Simulation summary

the (101) BeCdO2 surface (space group I-42d) (top layer a half-occupied layer of O, then Cd) was studied in r2SCAN, where its E_surf equals 1.35 J/m2.

The (10-2) surface of Y2IrO6 (space group P21/c) (ending in O over O and Y) was studied in r2SCAN, where its E_surf equals 0.74 J/m2.

the (101) BaCe2S5Zn surface (space group I4/mcm) (top layer a half-occupied layer of S, then S and Ce) was studied in r2SCAN, where its E_surf equals 0.70 J/m2.

Within r2SCAN, the (100) NiPbY surface (space group Pnma) (top layer Y, then NiPb) is found to have an E_surf of 1.24 J/m2.

Within r2SCAN, the (011) SbSc2Se surface (space group Pmmn) (top layer Se, then Sc) is found to have an E_surf of 0.84 J/m2.

The (010) surface of Sr3Bi2O (space group Cmcm) (ending in Sr over Bi) was studied in r2SCAN+rVV10, where its E_surf equals 0.72 J/m2.

Within r2SCAN+rVV10, the (10-10) surface of SrMg2Bi2 (space group P-3m1) (ending in half a plane of Sr over MgBi) is found to have an E_surf of 0.76 J/m2.

Within r2SCAN, the (100) surface of A15 Nb3Ga (space group Pm-3n) (ending in half a plane of Nb over Nb2Ga) is found to have an E_surf of 2.16 J/m2.

Within r2SCAN, the (0001) surface of Ni3C (space group R-3c) (ending in half a plane of C over 3 Ni) is found to have an E_surf of 2.41 J/m2.

Within r2SCAN, the (110) GdO2 surface (space group C2/m) (top layer O, then Gd) is found to have an E_surf of 1.50 J/m2.

the (100) Mn3Nb5 surface (space group P4/mmm) (top layer a half-occupied layer of Nb2Mn2, then Nb3Mn) was studied in r2SCAN, where its E_surf equals 3.02 J/m2.

Within r2SCAN, the (21-1) B2CuO6Sr2 surface (space group P2_1/c) (top layer O (out of BO2), then O (out of BO), B (out of BO), BO (out of BO2) and Sr2O2) is found to have an E_surf of 0.78 J/m2.

the (100) perovskite GaO3Y surface (space group Pnma) (top layer 2 O, then Y) was studied in r2SCAN, where its E_surf equals 1.44 J/m2.

Within r2SCAN+rVV10, the (001) Se2Te surface (space group C2/m) (top layer a half-occupied layer of Te, then Se) is found to have an E_surf of 0.22 J/m2.

the (010) BaF2O7Si2Y2 surface (space group P-1) (top layer F, then O) was studied in r2SCAN, where its E_surf equals 0.66 J/m2.

the (10-11) InSc2Se surface (space group P6_3/mmc) (top layer a half-occupied layer of Se, then In) was studied in r2SCAN, where its E_surf equals 0.85 J/m2.

the (101) B19 CdMg surface (top layer Cd, then Mg) was studied in r2SCAN, where its E_surf equals 0.83 J/m2.

the (001) FeMnO6Si2 surface (space group C2/c) (top layer O, then O and O) was studied in r2SCAN+U, where its E_surf equals 1.49 J/m2.

the (110) CuOSbSe surface (space group Aem2) (top layer Sb, then Se) was studied in r2SCAN, where its E_surf equals 0.34 J/m2.

the (100) AuCaMg surface (space group Pnma) (top layer Ca, then Mg) was studied in r2SCAN, where its E_surf equals 0.86 J/m2.

Within r2SCAN+rVV10, the (130) In2STe2 surface (space group Imm2) (top layer In, then Te) is found to have an E_surf of 0.41 J/m2.

the (100) AuCu4Dy surface (space group F-43m) (top layer a half-occupied layer of Au, then 2 Cu) was studied in r2SCAN, where its E_surf equals 1.56 J/m2.

Within r2SCAN, the (110) surface of Y3InO (space group Pm-3m) (ending in half a plane of Y over YInO) is found to have an E_surf of 1.19 J/m2.

Within r2SCAN+U, the (021) surface plane of monoclinic potassium trifluorochromate(II) (top layer 2 F, then F) is found to have an E_surf of 0.31 J/m2.